Calculated properties

Ga3Al3As5Sb (P3m1), +1% biaxial strain in the (0001) plane by HSE → theoretical band gap 0.63 eV
Bi2 C1 Se1 (Cm) by SevenNet-l3i5 (machine-learned potential) (remark: doubtful: this method may have relaxed the cell to another structure than the given one; without LO-TO splitting) → highest zone-center phonon frequency 342 cm⁻¹
PbCd3Se4 (Cm) by PET-OMat-S+D3(BJ) (machine-learned potential) → shear modulus (Hill average) 9.69 GPa, Young's modulus (Hill average) 26.37 GPa, Poisson's ratio (Hill average) 0.361, longitudinal speed of sound in a polycrystal 2.679 km/s, transverse speed of sound in a polycrystal 1.249 km/s, elastic Debye temperature 136.7 K
Ag5 O4 V1 (Pmn2_1) by PBE+U → largest spin moment on one atom 0.000 μB
Ge4 Si3 Sn1 (Cm) by GGA-PBE → lattice constant a 13.35 Å, lattice constant b 8.090 Å, lattice constant c 9.671 Å, density 4.329 g/cm³, mean distance to the nearest neighbour 2.450 Å, β of the conventional cell 133.5 °
TiPt4Te6Se4 (P3m1), +2.4% biaxial strain in the (0001) plane, other dimensions held by rev-vdW-DF2 (remark: doubtful) → density of states within about 0.4 eV of the Fermi level 0.399 states/eV per atom
Sr2ZrRuO6 (P4/mmm) by AM05 (remark: not the ground state; doubtful) → net magnetic moment 0.11 μB per atom
Mg1 Ni1 O6 Ti2 (R3) by GGA-PBEsol → largest spin moment on one atom 1.488 μB
Hf1 S8 Zr3 (Pmm2) by GGA-PBE → volume 20.8 Å³ per atom
Mo1 N2 Ti1 (P4/mmm) by PET-OMAD-S (machine-learned potential) → bulk modulus 299 GPa
Ca1 F4 Sn1 (P4/nmm) by PBE+D3(BJ) → density 4.294 g/cm³, mean distance to the nearest neighbour 2.238 Å, lattice constant a 4.282 Å, lattice constant c 9.901 Å, mean distance from the Sn site to its 5 nearest neighbours 2.223 Å
Si2 Sn1 (P6/mmm) by rev-vdW-DF2 (remark: doubtful: it includes the strain energy of another functional's geometry) → energy relative to the I-4m2 structure 274.9 meV/atom